r2SCAN molecular dynamics predicts that the recoil ejection of Si from the surface of α-cristobalite SiO2(101) with 4.9 F per nm² (kick along the outward normal to the Si atom, which has 4 Si-O bonds to the surface and lies 2.44 Å below the highest atom, 1.63 nm² cell at 0 K) (remark: not checked against measurements) has an outward kinetic energy left to the Si once it has escaped (estimated after a recoil of 32.23 eV) of 1.88 eV.